1. hexagonal Y6FeTe2 (#189): r2SCAN+rVV10 density of states within about 0.4 eV of the Fermi level 0.831 states/eV per atom, spin polarisation near the Fermi level 5.69 %, largest spin moment on one atom 2.621 μB
2. hexagonal HfCu2Al (#194): HSE12s density of states within about 0.4 eV of the Fermi level 0.283 states/eV per atom
3. monoclinic HfTiMo2N2 (#6): HSE06 density of states within about 0.4 eV of the Fermi level 0.344 states/eV per atom
4. cubic Ti3Mo5 (#229): r2SCAN+rVV10 density of states within about 0.4 eV of the Fermi level 1.188 states/eV per atom
5. cubic MnRu2As (#225): LDA density of states within about 0.4 eV of the Fermi level 0.682 states/eV per atom, spin polarisation near the Fermi level 57.43 %, largest spin moment on one atom 3.103 μB, magnetocrystalline anisotropy (positive for an easy axis) 0.000 meV/atom, magnetocrystalline anisotropy per volume (positive for an easy axis) 0.000 MJ/m³, orbital moment of the most magnetic element 0.045 μB
6. cubic PuGe3 (#221), Si_Ge defect, 4.17% Si doping: PBEsol (remark: not the ground state) density of states within about 0.4 eV of the Fermi level 1.453 states/eV per atom, spin polarisation near the Fermi level 60.28 %, net spin moment of the cell 38.45 μB, largest spin moment on one atom 4.558 μB
7. tetragonal Pd3PtZnCd (#139): LDA density of states within about 0.4 eV of the Fermi level 0.739 states/eV per atom
8. cubic NbNiCuAl (#216), Al_Nb^{0} defect, supercell size: 32 atoms: vdW-DF density of states within about 0.4 eV of the Fermi level 0.484 states/eV per atom